crystal; space group; system; functional; ground-state Bader charge of O [e]; change in O Bader charge relative to the perfect crystal [e]
monoclinic HfO2; P21/c; In on Hf's site next to interstitial Cu, charge 0, atom: O with 1 Cu at 2.05 Å, 3 Hf at 2.18 to 2.28 Å and 1 In at 2.31 Å, 2.1 Å from the defect; DFT (r2SCAN); -1.33; 0.03